Simulation summary

Q: What does PBEsol give for a (11-20)-oriented surface of TaMoN [No. 160] (4.4 Å film)?
A: The workfunction is 3.80 eV.